We ran r2SCAN on 3C-silicon carbide (+1% uniaxial strain along [001]) and found that its lowest Γ-point phonon frequency excluding acoustic modes (imaginary reported as negative) is 792.8 1/cm.